Simulation summary

Within DFT (r2SCAN), Cu substituting for Mg in MgIn2O4 (Imma) (1 in 4) (remark: doubtful: the k-mesh, or the interpolation on it, may be too coarse) is found to have a cell parameter a of 6.227 Å, a b-axis lattice constant of 6.363 Å, a c of 8.859 Å, an average distance from the dopant site to its 6 nearest neighbors of 2.122 Å and a volume change per atom of 0.013 %.
Within hybrid DFT (HSE06), GaBAs2 (P3m1) is found to have a cell parameter a of 3.670 Å, a c of 6.184 Å, a mass density of 5.304 g/cc, an average nearest-neighbor distance of 2.182 Å and a shortest interatomic distance of 2.082 Å.
The Li_Sn defect in SnSb2Te4 (R-3m) (1 in 4) was studied in r²SCAN+rVV10, where its cell parameter a equals 4.297 Å, its c equals 41.50 Å, its average distance from the dopant site to its 6 nearest neighbors equals 3.013 Å and its volume change per atom equals -3.013 %.
Ca6PdAu5 (Cmmm) was studied in DFT (r2SCAN), where its cell parameter a equals 5.078 Å, its b-axis lattice constant equals 15.23 Å, its c equals 7.178 Å, its mass density equals 7.966 g/cc, its average nearest-neighbor distance equals 3.087 Å and its shortest interatomic distance equals 3.071 Å.
The In_Hf defect in SrCaHf2O6 (Imm2) (1 in 6) was studied in DFT (r2SCAN), where its cell parameter a equals 5.762 Å, its b-axis lattice constant equals 8.063 Å, its c equals 5.749 Å, its average distance from the dopant site to its 6 nearest neighbors equals 2.138 Å and its volume change per atom equals 0.623 %.
The As_Te defect (site 2 of 4) in Tl2SnTe5 (Fmmm) (1 in 20) was studied in DFT-PBEsol (remark: doubtful: the k-mesh, or the interpolation on it, may be too coarse), where its cell parameter a equals 11.57 Å and its b-axis lattice constant equals 11.65 Å.
Within hybrid DFT (HSE06), SiSn (P-3m1) is found to have a cell parameter a of 4.238 Å, a c of 13.88 Å, a mass density of 4.517 g/cc, an average nearest-neighbor distance of 2.533 Å and a closest contact distance among atoms other than hydrogen of 2.341 Å.
TiMo3Se7Te (P1) was studied in r²SCAN+D3(BJ), where its cell parameter a equals 3.363 Å, its b-axis lattice constant equals 5.860 Å and its c equals 13.45 Å.